DFT results

We ran HSE06 on the Cl_C–Sc_Si pair in 4H-silicon carbide (4H polytype, charge +1, spin 1/2, on the quasi-cubic site of C and the quasi-cubic site of Si, about Cs symmetry, nucleus: Cl with 3 Si at 2.24 to 2.53 Å and 1 Sc at 2.49 Å, part of the defect, 2.53 Å from the atom with the most spin) (remark: the isotropic part lacks core polarization; in a test radical the isotropic part was over 25% off the all-electron value) and found that its Fermi contact term for ³⁵Cl is 81.3 MHz and its anisotropic ³⁵Cl hyperfine parameter b (A∥ = a + 2b) is 1.53 MHz.